Computed values

inverse perovskite Sr₃GeO (Pnma) by the study of doping limits (r2SCAN+rVV10, against HSE06's band edges) => p-type doping limit relative to the valence band maximum -0.67 eV
HgCdSeS (R3m) by r2SCAN+rVV10 => bulk modulus B0 58 GPa
AgCu6O8 (Pmn21) by DFT (r2SCAN) => G 23 GPa, Young's modulus 66 GPa
LuTa₅C₆ (C2/m) by DFT (r2SCAN) => G 222 GPa, Young's modulus 535 GPa
Cu₂₁Mn₃Si₃O₁₂(PO₄)₅ (P1) by DFT (r2SCAN) => volume 11.4 A^3/atom
HfIrGe(210) (Pnma) by DFT (r2SCAN) => γ_surf 1.75 J/m^2
YBiAl₂O₆ (P2₁/m) by DFT (r2SCAN) => magnetic moment per atom 0.00 μB per atom
La₂Ni₃PdSb₄ (P4/nmm), V_Ni (q = 0), Ni-rich by DFT (r2SCAN) => E_f 0.19 eV
La2ZnHfO6 (P21/c) by hybrid DFT (HSE06) => magnetic moment per atom 0.00 μB per atom
AgBi₂Te₄(0001) (R3̄m) by RPBE => DFT (RPBE) adsorption energy for H* 0.38 eV
CdGe(SO₄)₂(001) (C2/m) by DFT (r2SCAN) (remark: may be polar) => γ_surf 1.25 J/m^2
LaCoSi (P213), (110) surface, no spin by DFT (r2SCAN) => γ_surf 1.29 J/m^2